DFT results

low-density amorphous structure of InGaZnO<sub>4</sub> at 5.53 grams per cubic centimetre, Ga atom (bonded to 5 O; 3.26 Å from the defect) at an O vacancy (charge +2; the missing O was bonded to 3 In and 1 Ga; nearest metals Ga at 2.1 Å, In at 2.3 Å, In at 2.6 Å, In at 2.6 Å and Ga at 3.3 Å) | HSE06 on r²SCAN geometries (remark: such values missed their lab check; a learned potential made the glass; includes a lasting rearrangement of the glass; the sign means little, as η is near 1) | ⁷¹Ga quadrupole coupling constant (C_Q): 11.3 MHz